## Zn3NaTlO4 (#8)
DFT-r2SCAN results
remark: doubtful
⟨d⟩ from the Tl site to its 2 NNs: 2.586 Å